Calculated properties

[HSE12s] trigonal Hf2N [P-3m1]: lowest optical phonon at the zone centre (negative if imaginary) = 118.8 cm⁻¹